DFT results

Compound; Case; Theory; Remark; Result
gaseous Mo(CH3CH(CH3)O)(N(CH3)2)3; -; ωB97M-V//ωB97X-D3(BJ); -; 2S + 1 of the lowest-energy spin state 1
Fe_6 on the α-cristobalite SiO2(101) surface, surface F concentration 4.9 nm⁻²; most stable configuration found, no reaction with the surface; r2SCAN+rVV10; this method missed its lab check; "island binding energy per atom with respect to well-separated adatoms (> 0 if bound) 2.41 eV; energy per metal atom referenced to the bulk phase of the metal 2.29 eV; binding energy per atom relative to free atoms (positive = bound) 2.60 eV"
step in which adsorbed HfI2 and adsorbed H react to give adsorbed HfI and adsorbed HI on Hf/N-terminated HfN(100); -; optB88-vdW//rev-vdW-DF2; "the same calculation in rev-vdW-DF2 missed its lab check; freeing the products takes more than this barrier; a reactant or product has no intact minimum"; activation barrier with respect to the separately adsorbed reactants 3.07 eV
amorphous Si3N4 with 4.3 NH2/nm² and 4.3 NH/nm²; "band of the antisymmetric N-H stretch of weakly hydrogen-bonded NH2 bonded to Si (mixed with the symmetric N-H stretch of hydrogen-bonded NH2 bonded to Si; one mode per cell) at the reacting site before the step N-H* + HfCl4 → N-HfCl3* + HCl, simulation cell of 1.2 nm²"; r2SCAN+rVV10; "not checked against measurements; one small patch, and a learned potential made the glass"; IR intensity per cell with the field normal to the surface 2.8 km/mol